crystal, symmetry, functional, result
CoRuSi2Y, "I-4m2, No. 119", r²SCAN, imaginary part of the dielectric constant due to interband transitions at 0.5 eV 22; imaginary part of the dielectric constant due to interband transitions at 0.75 eV 31; imaginary part of the dielectric constant due to interband transitions at 1 eV 17; imaginary part of the dielectric constant due to interband transitions at 1.25 eV 17; imaginary part of the dielectric constant due to interband transitions at 1.5 eV 18; imaginary part of the dielectric constant due to interband transitions at 2 eV 17
SrCaCuGe2Si, Fmmm, r²SCAN, imaginary part of the dielectric constant due to interband transitions at 0.5 eV 19; imaginary part of the dielectric constant due to interband transitions at 0.75 eV 22; imaginary part of the dielectric constant due to interband transitions at 1 eV 11; imaginary part of the dielectric constant due to interband transitions at 1.25 eV 8.4; imaginary part of the dielectric constant due to interband transitions at 1.5 eV 7.3; imaginary part of the dielectric constant due to interband transitions at 2 eV 18
La2AuAl7, P4mm, r²SCAN, imaginary part of the dielectric constant due to interband transitions at 3 eV 18; imaginary part of the dielectric constant due to interband transitions at 5 eV 6.9
AlCaSn, "P6_3/mmc, No. 194", r²SCAN, imaginary part of the dielectric constant due to interband transitions at 3 eV 24; imaginary part of the dielectric constant due to interband transitions at 5 eV 5.5
La2Rh2Sn, "Immm, No. 71", r²SCAN, imaginary part of the dielectric constant due to interband transitions at 3 eV 18; imaginary part of the dielectric constant due to interband transitions at 5 eV 8.4
HfNZr2, "Cmc2_1, No. 36", r²SCAN, imaginary part of the dielectric constant due to interband transitions at 3 eV 11; imaginary part of the dielectric constant due to interband transitions at 5 eV 7.4
GeLuPt, "Pnma, No. 62", r²SCAN, imaginary part of the dielectric constant due to interband transitions at 3 eV 11; imaginary part of the dielectric constant due to interband transitions at 5 eV 9.2
In4Mg2Sr, "I4/mmm, No. 139", r²SCAN, imaginary part of the dielectric constant due to interband transitions at 0.5 eV 93; imaginary part of the dielectric constant due to interband transitions at 0.75 eV 67; imaginary part of the dielectric constant due to interband transitions at 1 eV 50; imaginary part of the dielectric constant due to interband transitions at 1.25 eV 34; imaginary part of the dielectric constant due to interband transitions at 1.5 eV 28; imaginary part of the dielectric constant due to interband transitions at 2 eV 26
B4NbV, "P6/mmm, No. 191", r²SCAN, imaginary part of the dielectric constant due to interband transitions at 0.5 eV 61; imaginary part of the dielectric constant due to interband transitions at 0.75 eV 74; imaginary part of the dielectric constant due to interband transitions at 1 eV 54; imaginary part of the dielectric constant due to interband transitions at 1.25 eV 38; imaginary part of the dielectric constant due to interband transitions at 1.5 eV 27; imaginary part of the dielectric constant due to interband transitions at 2 eV 13
SrCu5As2, Immm, r²SCAN, imaginary part of the dielectric constant due to interband transitions at 0.5 eV 23; imaginary part of the dielectric constant due to interband transitions at 0.75 eV 26; imaginary part of the dielectric constant due to interband transitions at 1 eV 25; imaginary part of the dielectric constant due to interband transitions at 1.25 eV 13; imaginary part of the dielectric constant due to interband transitions at 1.5 eV 8.6; imaginary part of the dielectric constant due to interband transitions at 2 eV 7.5
As2BaCaPt2, "P-3m1, No. 164", r²SCAN, imaginary part of the dielectric constant due to interband transitions at 0.5 eV 7.0; imaginary part of the dielectric constant due to interband transitions at 0.75 eV 2.0; imaginary part of the dielectric constant due to interband transitions at 1 eV 5.8; imaginary part of the dielectric constant due to interband transitions at 1.25 eV 22; imaginary part of the dielectric constant due to interband transitions at 1.5 eV 20; imaginary part of the dielectric constant due to interband transitions at 2 eV 5.4
CuNiScY, "F-43m, No. 216", r²SCAN, imaginary part of the dielectric constant due to interband transitions at 3 eV 6.4; imaginary part of the dielectric constant due to interband transitions at 5 eV 6.3
Mg4YZn2, "Cmmm, No. 65", r²SCAN, imaginary part of the dielectric constant due to interband transitions at 0.5 eV 58; imaginary part of the dielectric constant due to interband transitions at 0.75 eV 39; imaginary part of the dielectric constant due to interband transitions at 1 eV 32; imaginary part of the dielectric constant due to interband transitions at 1.25 eV 34; imaginary part of the dielectric constant due to interband transitions at 1.5 eV 33; imaginary part of the dielectric constant due to interband transitions at 2 eV 25
CuGa5Rh4, "P4/mmm, No. 123", r²SCAN, imaginary part of the dielectric constant due to interband transitions at 0.5 eV 38; imaginary part of the dielectric constant due to interband transitions at 0.75 eV 36; imaginary part of the dielectric constant due to interband transitions at 1 eV 44; imaginary part of the dielectric constant due to interband transitions at 1.25 eV 41; imaginary part of the dielectric constant due to interband transitions at 1.5 eV 25; imaginary part of the dielectric constant due to interband transitions at 2 eV 18
Pt3YZn2, "P6/mmm, No. 191", r²SCAN, imaginary part of the dielectric constant due to interband transitions at 3 eV 7.2; imaginary part of the dielectric constant due to interband transitions at 5 eV 6.5
Pt2Rh9Ru, "P4/mmm, No. 123", r²SCAN, imaginary part of the dielectric constant due to interband transitions at 0.5 eV 192; imaginary part of the dielectric constant due to interband transitions at 0.75 eV 91; imaginary part of the dielectric constant due to interband transitions at 1 eV 65; imaginary part of the dielectric constant due to interband transitions at 1.25 eV 53; imaginary part of the dielectric constant due to interband transitions at 1.5 eV 46; imaginary part of the dielectric constant due to interband transitions at 2 eV 30